Computed values

| crystal | symmetry | system | theory | remark | result |
|---|---|---|---|---|---|
| K2NaCdF6 | I4/m | (100) surface, 12.0 Å film | DFT (r2SCAN) | doubtful: the average over energy may be far from the value at the Fermi level itself, and can even change the other way | average DOS within approximately ±0.2 eV of the Fermi level 1.154 states/eV per atom |
| Fe2Mo intermetallic | P63/mmc | (10-10) surface plane, slab thickness = 8.0 Å | DFT (r2SCAN) | - | average DOS within approximately ±0.2 eV of the Fermi level 0.812 states/eV per atom; DOS spin polarization near EF -20.22 %; largest atomic spin magnetic moment 3.232 Bohr magnetons |
| Zr2MoGe6 | C222 | (001) surface, 13.7 Å film | hybrid DFT (HSE06) | doubtful | average DOS within approximately ±0.2 eV of the Fermi level 0.371 states/eV per atom |
| Sc2NiAl4Ge2 | I4/mmm | (001) surface, 9.3 Å film | DFT (PBEsol) | - | average DOS within approximately ±0.2 eV of the Fermi level 0.575 states/eV per atom |
| iron antimonide (FeSb2) | Pnnm | (010) surface plane, slab thickness = 9.6 Å | DFT (PBEsol) | - | average DOS within approximately ±0.2 eV of the Fermi level 0.723 states/eV per atom; DOS spin polarization near EF -5.95 %; largest atomic spin magnetic moment 1.836 Bohr magnetons |
| BaPt2Al2 intermetallic | P4/nmm | (100) surface plane, slab thickness = 4.4 Å | hybrid DFT (HSE06) | - | average DOS within approximately ±0.2 eV of the Fermi level 0.323 states/eV per atom |
| TiAu2Zn2 | Cmcm | (001) surface, 6.5 Å film | r²SCAN+SOC | - | average DOS within approximately ±0.2 eV of the Fermi level 0.548 states/eV per atom |
| gold copper silicide (AuCuSi) | F-43m | (110) surface plane, slab thickness = 4.0 Å | hybrid DFT (HSE06) | doubtful | average DOS within approximately ±0.2 eV of the Fermi level 0.371 states/eV per atom |